Computed values

a-SiO<sub>2</sub>/a-InGaZnO<sub>4</sub> stack, Ga atom (bonded to 4 O at 1.82 to 1.95 Å; 3.2 Å from the defect's centre; 3.3 Å into the amorphous InGaZnO4 from the interface) at an O vacancy with 2 N in place of 2 O beside it (charge +2; 1.1 Å into the amorphous InGaZnO4 from the interface) in a stack; PBEsol ΔSCF on HSE06 geometries (remark: atoms' shifts narrowly missed their lab check; one small model of the interface; includes a wider rearrangement of the stack; an unsure alignment); ΔE<sub>B</sub>(Ga 2p) relative to the same atom in the defect-free system 0.72 eV; initial-state part of the defect-induced Ga 2p BE shift (same atom, with vs. without the defect) 0.79 eV; final-state component of the Ga 2p CLS vs. the same atom in the defect-free cell -0.07 eV
anatase TiO2 with 4 Zn for Ti and 8 Sb for Ti in 12 formula units, lowest arrangement found, stress-free, space group Cm, the ideal anatase cell's axes a ≤ b; PBEsol (remark: not checked against measurements); a-axis lattice constant 3.946 angstrom; unit-cell edge length b 3.967 angstrom; lattice constant c 9.875 angstrom; cell volume per formula unit 38.65 Å3; maximum deviation of the cell angles from 90° 0.2 °
bare Cu(111), reaction SiH3(NiPr2) → SiH3* + NiPr2* (dissociative adsorption), 0.88 nm² cell; rev-vdW-DF2//r2SCAN+rVV10 (remark: r2SCAN+rVV10 missed its lab check on barriers); activation barrier from the adsorbed state 1.21 eV; ΔE‡ measured from the infinitely separated reactants 0.53 eV; reverse barrier 0.61 eV; overall barrier height, largest energy difference between any state and a later, higher one 1.21 eV
clean (-111) face of ZrO<sub>2</sub> in the monoclinic phase, O atom (bonded to C; one of 3 alike) of intact adsorbed dicobalt hexacarbonyl tert-butylacetylene, adsorption density 0.75 nm⁻²; r2SCAN ΔSCF on r2SCAN+rVV10 geometries (remark: not checked against measurements; at best metastable, as a reacted form is lower; less sure, as electrons probably drifted into a level that the hole pulls down); core-level O 1s binding-energy shift (relative to O bonded to C in gaseous CCTBA) -1.40 eV; final-state (screening) part of the O 1s shift (relative to O bonded to C in gaseous CCTBA) -1.12 eV